Calculated properties

Crystal  Symmetry  System  Functional  Volume [Å³ per atom]
tetragonal PbYO₂Cl  I4mm, No. 107  -  HSE06 hybrid DFT  19.9
rhombohedral AlBP₂  R3m, No. 160  4.5 GPa  r²SCAN-L  15.3
Zr4Cd  I4/mmm  -  MACE-MPA-0 (machine-learned potential)  22.8
Mg2Zn2STe2Se  Pm  -  r2SCAN meta-GGA  26.8